formula & case & theory & d_min(Al-Ru) [Å] & min. Al-Al interatomic distance, d_min [Å] & Bader charge on the aluminum solute [e] & grain boundary expansion relative to the clean boundary, measured along the boundary normal [Å] \\
\hline
Al at the (10-11)[1-210] symmetric tilt grain boundary in hcp Ru & substituting for Ru, 7.6 solute atoms per nm² & r2SCAN & 2.52 & 2.70 & 2.04 & -0.07 \\